At the r2SCAN+rVV10 level, HfCl4 adsorbed on a full inhibitor layer of ethanethiol (bound by EtSH → C2H5S* + ½ H2; 6.3 per nm²), less one molecule per cell, on bare ruthenium(0001) (1.57 nm² cell) shows a shortest distance from the molecule's Hf to an inhibitor's H of 2.86 Å, a z(Hf, precursor) − z(top heavy atom, undisturbed layer) of 2.8 Å and a net Bader charge of the adsorbed molecule of -0.06 e. According to ωB97M-V//ωB97X-D3(BJ), the formation of the CBrI2⁺/Br⁻ ion pair in electron collisions with free CBr2I2 molecules (remark: not checked against measurements) has a thermodynamic energy threshold E_thr at 0 K of 6.54 eV. At the r²SCAN level, an O atom (bonded to 1 In and 3 Zn; 2.79 Å from the defect) at an O vacancy holding one H (charge -1; as H on metal; the missing O was bonded to 1 Ga and 3 Zn; nearest metals Zn at 1.8 Å, Zn at 1.9 Å, Zn at 2.0 Å, Ga at 3.0 Å and In at 3.3 Å) in a-InGaZnO4 (remark: not checked against measurements; a learned potential made the glass; it may ionize in a larger cell; metals trap two of the electrons, and in HSE06 such forms are almost never as stable as charge +1; without the cell's charged background, about 0.2 eV higher per unit of positive charge; with the core hole its sign may differ) shows an initial-state O 1s core-level binding energy shift relative to the O average in the defect-free film of 0.14 eV and an initial-state oxygen 1s core-electron binding energy minus that of the same atom without the defect of 0.06 eV. At the r2SCAN on r2SCAN+rVV10 geometries level, a substrate-free HfO2 film 5 cation layers thick, cut parallel to the (111) plane of the cubic Fm-3m crystal (with 4 H2O taken up on each face per 44 Å² cell) (remark: not checked against measurements; the film left that phase as it relaxed, and what it became depends on the search) shows a surface excess energy per unit area relative to the parent crystal and gaseous H2O at 0 K, averaged over both sides of -0.659 J/m^2 and an energy with respect to the bulk monoclinic (P21/c) phase and isolated H2O at 0 K of 52.2 meV per cation. According to transition-state theory on optB88-vdW//r2SCAN+rVV10, the reaction HfCl4 → HfCl3* + Cl* at a full inhibitor layer of butanal (bound by butanal → C4H7O* + ½ H2; 4.0 per nm²), less one molecule per cell, on bare tungsten(110) (1.48 nm² cell, gas at 10 Pa) (remark: not checked against measurements; with estimated vibrations) has a decadic logarithm of the rate coefficient in s⁻¹ for reaction out of the adsorbed state at 250 °C of 11.9. According to r2SCAN+rVV10, the reaction WF6 → WF5* + F* (opening one of the surface's Si-O bonds) on methyl-terminated amorphous SiO2 with residual OH (2.8 Si-CH3 and 1.4 OH per nm²), a model of SiOCH (1.45 nm² cell) (remark: not checked against measurements; one patch of a glass that a learned potential made; the slab may have a lower form) has a ΔE, separated reactants → adsorbed products of 0.11 eV. According to r²SCAN, calcium-doped HfO2 in the polar Pca2_1 phase, Ca on 3.12% of cation sites with compensating V_O on 1.56% of O sites ((111) film at 0% biaxial strain, one quasi-random Hf31CaO63 cell, uniform polarization reversal with the polar and spacer layers swapping roles) (remark: not checked against measurements; another path to the same state is lower) has a ΔE_sw (switching barrier) of 69.2 meV per formula unit. At the rev-vdW-DF2//r2SCAN+rVV10 level, the reaction NH2* + H* → NH3(g) (recombinative desorption) at two neighbouring top atoms (B-NH2 and Ga-H) on otherwise H-covered GaN(0001) (H on three top atoms in four, 1.05 nm² cell) (remark: not checked against measurements; the reference surface relaxed to a lower form) shows an energy of reaction to the separated products of 1.86 eV, a ΔE_r to the adsorbed product state, prior to desorption of 0.69 eV and a ΔE_des of the gaseous product of 1.17 eV. According to HSE, an aluminum atom occupying a carbon lattice site (Al_C) in zinc-blende carborundum (remark: not checked against measurements) has a transition level ε(+4/+3) measured from the VBM of 0.33 eV, a transition level ε(+4/+3) measured down from the CBM of 1.89 eV, a transition level ε(+1/0) measured from the VBM of 1.33 eV, a donor ionization energy (+1/0) of 0.90 eV, an acceptor ionization energy (0/−1) of 1.79 eV and a transition level ε(0/−1) measured down from the CBM of 0.44 eV. When SiC (3C, F-43m) is measured, the defect level above the valence band is 200 meV (for Al, acceptor, approximate value, Hall effect) and the defect level above the valence band is 269 meV (for Al, acceptor). At the r²SCAN level, Nb at the Σ19 (116)[1-10] STGB in bcc Mo (substituting on the most compressed Mo site, one solute atom per 0.61 nm²) (remark: this method missed its lab check) shows a segregation energy relative to a substitutional site in bulk Mo (negative = favorable segregation) of 0.55 eV. At the ωB97M-V//ωB97X-D3(BJ) level, the gas-phase dissociative electron attachment e⁻ + GeH2(PH3) → GeH(PH3) + H⁻ (remark: not checked against measurements) shows a thermodynamic energy threshold E_thr at 0 K of 2.16 eV. According to HSE06 on r2SCAN+rVV10 geometries, layered hexagonal (held flat) Al0.75Sc0.25N with Zr on 12.5% of the cation sites and compensating vacancies on 4.17% of the cation sites (stress-free, one quasi-random Al28Sc12Zr6N48 cell) (remark: not checked against measurements) has a relative energy (wurtzite phase = 0) of 66.2 meV per formula unit. According to r2SCAN+rVV10, AlN (wurtzite), Zn content 16.7% and Ti content 16.7% of cation sites ((0001) film at +1% biaxial strain, one quasi-random Al32Zn8Ti8N48 cell, single domain) (remark: not checked against measurements) has a C11 of 328 GPa, a C12 of 133 GPa, a C13 of 120 GPa, a C33 of 269 GPa and a C44 of 101 GPa. At the RPBE on rev-vdW-DF2 geometries level, one Ca atom on a free-standing 1H-TaS2 sheet with an isolated Ta vacancy (remark: not checked against measurements; a trap on the path costs more to leave; leaving the opening costs more) shows a trans-sheet penetration energy barrier measured from the as-landed position of 0.47 eV. At the HSE06 on r2SCAN geometries level, an O atom (bonded to 2 In and 1 Zn; 3.19 Å from the defect) at interstitial H (charge -1; as a hydroxyl; nearest metals Zn at 2.5 Å, In at 2.6 Å, In at 2.7 Å, Zn at 2.8 Å and In at 2.8 Å) in indium zinc oxide (amorphous, 1 In per 1 Zn) (remark: such values missed their lab check; a learned potential made the glass; it may ionize in a larger cell; metals trap two of the electrons, and in HSE06 such forms are almost never as stable as charge +1; includes a lasting rearrangement of the glass) shows a NQCC C_Q for ¹⁷O of 3.88 MHz. At the transition-state theory on ωB97M-V//r2SCAN+rVV10 level, GeH4 adsorbed on Si0.5Ge0.5(100)-(2×1), with one H on each dimer atom (1.22 nm² cell) (remark: not checked against measurements; one random arrangement of the alloy) shows a log10 of the molecular desorption rate constant in s⁻¹ at 150 °C of 11.9, a log10 of the molecular desorption rate constant in s⁻¹ at 250 °C of 12.3, a log10 of the molecular desorption rate constant in s⁻¹ at 350 °C of 12.6 and a log10 of the molecular desorption rate constant in s⁻¹ at 450 °C of 12.7. According to RPA@PBEsol//r2SCAN+rVV10, HF on an initially clean (110) surface of GaAs (coverage 0.74 per nm², intact) (remark: not checked against measurements) has an adsorption energy E_ads (negative = exothermic) of -0.35 eV. According to r²SCAN, an O atom (bonded to 3 In and 1 Ga; 2.48 Å from the defect) at interstitial H (charge -1; as H on metal; nearest metals In at 1.8 Å, In at 1.9 Å, Ga at 2.8 Å, Ga at 3.2 Å and In at 3.5 Å) in indium gallium oxide (amorphous, 3 In per 1 Ga) (remark: not checked against measurements; a learned potential made the glass; usually not the lowest form at this charge; without the cell's charged background, about 0.2 eV higher per unit of positive charge; with the core hole its sign may differ) has an initial-state O 1s core-level binding energy shift relative to the O average in the defect-free film of -0.12 eV and an initial-state oxygen 1s core-electron binding energy minus that of the same atom without the defect of -0.16 eV. According to r2SCAN-D4/SMD//B3LYP-D4, Si–O bond cleavage in Si(OSiH3)(OH)2-OSiH3 (a cluster model of SiO2) by H3PO4 together with H3O⁺ in aqueous solution (3 further explicit waters, etchant at 1 mol/L, its parts already together, associative path) (remark: this method missed its lab check; in ωB97M-V/SMD it lies below a neighboring minimum, so is no barrier from that side) has a Gibbs free energy change from the isolated reactants to transition state 3 (silicon–oxygen bond scission) at 25 °C of 64.0 kJ mol⁻¹. According to BEEF-vdW on rescaled rev-vdW-DF2 geometries, Al in place of one Si atom in the top plane of the Si-terminated MnP-type RhSi(011) surface (axes b < a < c) (remark: the same calculation in rev-vdW-DF2 missed its lab check on pure metals) has a substitutional energy of Al at the Si site (μ_Al and μ_Si from the pure solids) of 0.04 eV and a segregation energy E_seg with respect to the same type of site at a depth of 4.2 Å (negative if this site is favoured) of -0.15 eV. At the HSE level, a ruthenium atom occupying an aluminum lattice site (Ru_Al) in alpha-aluminum(III) oxide in #167 (net spin 2 μB at charge -3 and 1 μB at charge -4, in a metastable form at charge -3) (remark: one charge is never the lowest (negative U); an unsure charge correction; one vibration describes it poorly; from an extrapolated curve; such barriers missed their lab check, and real ones can be far lower) shows a Marcus electron-capture barrier, q = -3 of 0.55 eV and a ΔE_b for h⁺ capture (Marcus), initial charge state -4 of 2.34 eV. At the r²SCAN level, fluorine interstitial (F_i) in a-In-Ga-Zn-O with In:Ga:Zn = 4:2:3 (charge -1, as a fluoride ion, with F bonded to In at 2.25 Å, In at 2.31 Å, In at 2.47 Å) (remark: a learned potential made the glass) shows a maximum harmonic wavenumber ν̃_max of the defect atoms, host held fixed of 338 cm^-1 and a Bader charge q_Bader of that F of -0.81 e. At the r2SCAN+rVV10 level, benzotriazole adsorbed on amorphous Si2N2O with 1.7 NH2, 3.4 OH and 3.4 NH per nm² (coverage 0.85 per nm², intact) (remark: one small patch, and a learned potential made the glass; the surface is metastable, as it has a lower form) shows a surface distortion energy of 0.13 eV, an adsorbate distortion energy of 0.05 eV, an adsorbate-slab interaction energy, excluding deformation energies of -1.25 eV and a nonlocal dispersion contribution to the adsorption energy of -0.41 eV. At the PBEsol on rescaled r2SCAN geometries level, a boron interstitial defect (B_i) in iridium in #225 (most stable site, B next to 6 Ir, B taken from B2H6 with release of H2) (remark: the same calculation in r2SCAN missed its lab check on heats of solution) shows a solution energy E_sol excluding zero-point energy of 1.11 eV and a dissolution energy with r2SCAN zero-point correction of 0.81 eV.